First-principles data

TASK run on CuAl2S3I (Cm, #8) finished: harmonic average of the effective mass of holes over crystal directions = 1.972 mₑ